## MoCrFe<sub>4</sub> (#216)
r²SCAN results
R at λ = 450 nm: 56 %
R at λ = 550 nm: 65 %
R at λ = 633 nm: 63 %
R at λ = 650 nm: 63 %

## Bi2SnSe4 (Cmcm)
r2SCAN+rVV10 results
average electron effective mass: 0.18 mₑ

## Ti2Pt2InBi (I-42d)
r2SCAN shifted to the HSE06 gap results
n(0): 4.43
high-frequency relative permittivity: 19.6
refractive index at 589 nm: 5.88
double refraction at long wavelengths: 0.019
refractive-index anisotropy at 589 nm: 0.233
threshold energy for direct absorption of 1 per micrometer: 1.48 eV

## Na<sub>3</sub>AcBi<sub>2</sub>S<sub>6</sub> (#12)
r2SCAN+rVV10 results
electron DOS mass m<sub>de</sub>: 1.8 mₑ
conduction-band effective DOS at 300 K: 6.2e+19 cm^-3
E<sub>CB2</sub> − E<sub>CB1</sub>: 0.47 eV
m<sub>h</sub>*: 1.1 mₑ
m<sub>h</sub>* (DOS): 3.6 mₑ
N<sub>v</sub> at 300 K: 1.7e+20 cm^-3